Simulation summary

Compound & Space group & System & Method & E$_{vac}$ − E$_{VBM}$ [eV] \\
\hline
Y$_2$CF$_2$(11-20) slab & P-3m1 & 5.4 Å film & HSE03+SOC & 3.05 \\
Sc$_2$Zr$_2$O$_7$(010) slab & C2/m & 13.3 Å film & optB88-vdW & 6.81 \\
vacancy-ordered double perovskite Cs$_2$ZrCl$_6$(110) slab & - & 14.6 Å film & HSEsol & 8.13 \\
BeCdSe$_2$(100) slab & Pna2$_1$ & 6.7 Å film & GGA-PBEsol & 5.93 \\